Calculations on the (112) surface of Zr3TaN2 in Cmcm with r2SCAN yield a surface energy per unit area of 2.4 J/m².

Calculations on PbSnP4N8 in #7 with r2SCAN+rVV10 yield a ρ_calc of 5.16 g/cm3 and a formation energy ΔEcp relative to the most competing phases of 2 meV atom⁻¹.

With r2SCAN, we obtain for La2Ti3O9 in #8 a magnetization M of 0.0 Bohr magnetons per atom.

With r2SCAN, we obtain for the (01-12) facet of CsSc2Si2Te2 in #164 a work function φ of 3.1 eV.

With r2SCAN, we obtain for GaReO5 in #62 an E_form of -1.7 eV/atom.

With r2SCAN, we obtain for SrPa2O6 in #71 a V/N of 14 Å³/atom.

With r2SCAN, we obtain for the (011) facet of Rh2PtGe3 in #62 a surface energy per unit area of 1.4 J/m².

With r2SCAN, we obtain for Be2B2PN5 in #5 an E_form of -1.1 eV/atom.

With r2SCAN, we obtain for LiGeSiN3 in #9 a ρ_calc of 3.99 g/cm3, a formation energy ΔEcp relative to the most competing phases of 4 meV atom⁻¹ and an atomization energy per atom of 4.95 eV/atom.

Calculations on AlSF7 in #2 with r2SCAN+rVV10 yield a magnetization M of 0.0 Bohr magnetons per atom.

With the study of adsorption in BEEF-vdW (on RPBE's structures), we obtain for the (001) facet of PdTi4Te8 in #12 a Bayesian error estimate σ for the adsorption energy of chlorine (BEEF-vdW) of 0.15 eV.

Calculations on Ni10Mn3O16 in #12 with r2SCAN+U yield a magnetization M of 0.1 Bohr magnetons per atom.

Calculations on W2NiPt3 in #8 with r2SCAN yield a V/N of 14 Å³/atom.

With r2SCAN, we obtain for CaC2-II in C2/c a ρ_calc of 2.21 g/cm3, a formation energy ΔEcp relative to the most competing phases of 90 meV atom⁻¹ and an atomization energy per atom of 5.91 eV/atom. Measurements on it find a density of 2.17 g/cm³ (II, X-ray density).

With r2SCAN+U, we obtain for Mg4Fe7V(SO4)8F8 in #2 a shear modulus G of 38 GPa and a Young's modulus of 97 GPa.

With HSE06, we obtain for thallium monochloride (TlCl) in #63 a computed energy band gap of 3.0 eV. Experiment gives TlCl (cubic, Pm-3m) a band gap of 3.2 eV.